DFT results

crystal & space group & method & enthalpy of formation [eV/atom] \\
\hline
Ga₂Pd₂YBa & #164 & PET-MAD-S 1.6 (machine-learned potential) & -0.8 \\
RhNaRb₂Cl₆ & #164 & PBEsol & -1.5 \\
Sn₄Ni₂Co & #12 & PET-OMat-S (machine-learned potential) & -0.2 \\
Sc2BiSbTe6 & Cm & PET-OMAD-S+D3(BJ) (machine-learned potential) & -0.7 \\